{"compound": "gaseous tris(dimethylamido)aluminium (Al(NMe2)3)", "system": "Al atom (bonded to 3 N), gas phase, single molecule", "method": "r²SCAN ΔSCF on r²SCAN+rVV10 geometries", "remark": "its lab check passed, but lacked some of these elements; its calibration, in a metal, may not carry over", "core-level Al 2p3/2 binding energy (from the vacuum level, calibrated to one measured line) [eV]": 78.67}
{"compound": "the gas-phase dissociative electron attachment e⁻ + Ni(CO)(PMe3) → Ni(PMe3)⁻ (as loosely held pieces) + CO", "method": "B2GP-PLYP-D3(BJ)//ωB97X-D3(BJ)", "remark": "not checked against measurements; the double hybrid and the other functionals disagree", "thermochemical threshold energy at 0 K [eV]": 3.72}
{"compound": "cluster of 2 Cu atoms on W(110)", "system": "most stable structure located, not reacted with the substrate", "method": "PBEsol", "remark": "the same calculation in r2SCAN+rVV10 missed its lab check", "binding energy per atom against isolated adatoms (positive if bound) [eV]": 0.11, "energy to detach one atom as an isolated adatom [eV]": 0.23, "energy per atom relative to the bulk metal [eV]": 0.09, "binding energy per atom against free atoms (positive if bound) [eV]": 3.99}
{"compound": "elementary step N2H4(ad) → NH2NH(ad) + H(ad) on acac-modified Rh(111) (ligand density 1.9 nm⁻²)", "system": "1.57 nm² cell, acac: acetylacetonate", "method": "rev-vdW-DF2", "remark": "this method missed its lab check on clean surfaces' barriers; the barrier may be too high, as the path starts above the reactants' lowest state", "activation barrier from the adsorbed reactant [eV]": 1.31, "reverse activation barrier from the separately adsorbed products [eV]": 1.16}
{"compound": "antipolar Pbca polymorph of ZrO2 co-substituted with lanthanum (6.25% of metal sites) and aluminum (6.25% of metal sites) and compensated by oxygen vacancies (3.12% of oxygen sites)", "system": "zero stress, one Zr28La2Al2O62 special quasirandom structure (SQS)", "method": "r2SCAN", "remark": "not checked against measurements", "computed band gap (counting any defect levels) [eV]": 4.0}
{"compound": "amorphous form of InGaZnO4", "system": "H atom (neighbours Ga at 1.60 Å (which has 3 O); nearest O at 2.62 and 2.77 Å) at an O vacancy holding one H (charge 0; as H on metal; the missing O was bonded to 1 In, 1 Ga and 1 Zn; nearest metals Ga at 1.8 Å, In at 2.0 Å, Zn at 2.5 Å, Zn at 2.8 Å and Ga at 3.6 Å)", "method": "HSE06 on r²SCAN geometries", "remark": "not checked against measurements; a learned potential made the glass; it may ionize in a larger cell; this form is never the stable one in HSE06", "isotropic ¹H hyperfine coupling [MHz]": 97, "principal ¹H hyperfine value (smallest in size) [MHz]": 92.0, "principal ¹H hyperfine value (middle in size) [MHz]": 94.0, "principal ¹H hyperfine value (largest in size) [MHz]": 104}
{"compound": "gas-phase dissociative electron attachment e⁻ + GeH3(NMe2) → GeH3 + NMe2⁻", "method": "B2GP-PLYP-D3(BJ)//ωB97X-D3(BJ)", "remark": "not checked against measurements", "thermochemical threshold energy at 0 K [eV]": 2.60}
{"compound": "carbon substituted for silicon at the coincidence interface between silicon-terminated CoSi2(111) and ruthenium (0001)", "system": "substituting on the most open Si site, one solute atom per 0.86 nm², matched at 7:13 surface cells, rotated by 5.2°, Ru strained by 2% and 2%", "method": "r2SCAN", "remark": "not checked against measurements; an idealized interface, with no sites tried inside the Ru", "segregation energy from a substitutional site in bulk CoSi2 (negative if bound) [eV]": 0.22}